{"formula": "WSSe", "case": "nanosheet", "xc": "PBE", "remark": "doubtful", "valence band maximum below the vacuum level [eV]": 5.04}
{"formula": "stannous sulfate", "case": "nanosheet, biaxial strain ε∥ = +0.5%", "xc": "HSE06@PBE", "valence band maximum below the vacuum level [eV]": 8.70}